Simulation summary

V4MoIr5 [P4/mmm, no. 123]; PBEsol; ΔE_f: -0.5 eV/atom
Sc6Se5S [C2/m, no. 12], (010) surface, 11.4 Å film; r2SCAN; density of states N(E) averaged over approximately E_F ± 0.2 eV: 0.307 states/eV per atom
CaRuFeSi2 [I-4m2, no. 119], osmium incorporated on the iron sublattice, 1 in 5; PBEsol; substitutional energy: -0.1 eV
FeCoAs [P-62m, no. 189], nickel incorporated on the iron sublattice, 1 in 9; r2SCAN; density of states N(E) averaged over approximately E_F ± 0.4 eV: 0.658 states/eV per atom; spin polarisation near the Fermi level: -33.47 %; cell spin magnetic moment: 21.4 μ_B; maximum local spin moment: 2.854 μ_B
RuNi3Pt2 [Amm2, no. 38]; r2SCAN; net magnetic moment μ: 0.7 μ_B/atom
Rb2RuI6 [Fm-3m, no. 225], (111) surface, 12.7 Å film; HISS; maximum local spin moment: 1.887 μ_B
Hg2Zn3Se3Te2 [Cm, no. 8], (010) surface, 8.5 Å film; r2SCAN; specific surface energy: 0.2 J/m²
Nb6AlSi2C3 [Cmcm, no. 63]; MS0 (remark: doubtful: the average over energy may be far from the value at the Fermi level itself, and can even change the other way); density of states N(E) averaged over approximately E_F ± 0.4 eV: 0.370 states/eV per atom
NbVAl6 [P4/mmm, no. 123]; SCAN+rVV10; density of states N(E) averaged over approximately E_F ± 0.4 eV: 0.199 states/eV per atom
Ra2TeF2 [I4/mmm]; HSE06; cell volume per atom: 29 Å^3/atom
Ta2WTiC4 [I-4m2], (100) surface, 11.0 Å film; rMS-RPBEl; density of states N(E) averaged over approximately E_F ± 0.2 eV: 0.344 states/eV per atom
Bi2InFeO6 [R3, no. 146], neutral vacant oxygen site (4-fold site), 30-atom cell; PBEsol; cell spin magnetic moment: 15 μ_B; maximum local spin moment: 3.918 μ_B